First-principles data

α-Ga₄GeO₈ (space group No. 12) by r²SCAN+rVV10 => magnetic moment per atom 0.0 μB per atom
monoclinic RhSrSb (space group No. 14) by r²SCAN+rVV10 => magnetic moment per atom 0.0 μB per atom